Relaxed structures from a DFT study of the gas-phase oxidative addition Rh(MeCp) + CH3OH → RhH(CH3O)(MeCp)

They can include metastable forms and fragments. Learned potentials proposed many of the starting structures.

A free molecule (7 C, 11 H, 1 O and 1 Rh atoms, singlet), relaxed in ωB97X-D3(BJ):
20
pbc="F F F"
Rh 0.674 -0.219 0.116
C -1.953 1.48 -0.528
H -2.403 1.191 0.432
H -1.442 2.444 -0.396
H -2.765 1.615 -1.263
C -0.992 0.433 -1.001
C -1.198 -1.01 -0.91
H -2.021 -1.492 -0.383
C -0.105 -1.642 -1.495
H 0.087 -2.714 -1.515
C 0.801 -0.613 -1.989
H 1.743 -0.794 -2.504
C 0.192 0.65 -1.78
H 0.596 1.62 -2.067
C 1.469 -0.364 2.98
H 2.383 0.191 2.707
H 1.749 -1.17 3.683
H 0.796 0.331 3.519
O 0.813 -0.928 1.871
H 1.575 0.991 0.522

The reactants' complex (7 C, 11 H, 1 O and 1 Rh atoms, triplet), relaxed in ωB97X-D3(BJ):
20
pbc="F F F"
Rh 0.264 -0.452 0.673
C -2.178 -0.027 -1.56
H -2.917 -0.503 -0.897
H -2.236 1.062 -1.407
H -2.48 -0.235 -2.601
C -0.793 -0.542 -1.287
C -0.452 -1.869 -0.857
H -1.162 -2.669 -0.649
C 0.977 -1.983 -0.846
H 1.546 -2.876 -0.592
C 1.519 -0.734 -1.267
H 2.579 -0.502 -1.376
C 0.433 0.153 -1.537
H 0.514 1.176 -1.907
C 0.443 1.857 2.832
H -0.525 1.476 3.183
H 0.969 2.337 3.673
H 0.27 2.588 2.026
O 1.182 0.726 2.355
H 2.044 1.019 2.039
